Task: estimate the r2SCAN+rVV10//rev-vdW-DF2 result for the Langmuir–Hinshelwood reaction between C$_6$H$_6$* and O* giving cyclo[CCHCHCHCHCH]* and OH* on Mo(321) (remark: the same calculation in rev-vdW-DF2 missed its lab check).
Answer: reaction barrier referenced to the separately adsorbed reactants 1.47 eV

Task: estimate the r2SCAN+rVV10//rev-vdW-DF2 result for the elementary step CCHCH$_2$CHCCH$_2$CH$_2$CHO* + O* → CCHCH$_2$CHCCH$_2$CH$_2$CO* + OH* on Ir(111) (remark: the same calculation in rev-vdW-DF2 missed its lab check).
Answer: reaction barrier referenced to the separately adsorbed reactants 0.78 eV

Q: What does r2SCAN+rVV10//rev-vdW-DF2 give for the elementary step CH$_3$C(C)C(CH$_3$)O* + O* → CH$_3$C(C)C(CH$_2$)O* + OH* on Ru(0001) (remark: the same calculation in rev-vdW-DF2 missed its lab check; the barrier may be too low, as DFT didn't follow the whole path)?
A: The reaction barrier referenced to the separately adsorbed reactants is 1.33 eV.

Task: estimate the r2SCAN+rVV10//rev-vdW-DF2 result for the reaction Rh(acac)(CO)2* + H* → Rh(CO)2* + Hacac* on Rh(111) precovered with 5.1 H per nm² (1.57 nm² cell, Hacac: acetylacetone (enol), acac: acetylacetonate) (remark: the same calculation in rev-vdW-DF2 missed its lab check on clean surfaces' barriers; the barrier may be too low, as DFT didn't follow the whole path; DFT didn't follow the whole path; the slab's lower magnetic state isn't used).
Answer: reaction barrier referenced to the separately adsorbed reactants 1.41 eV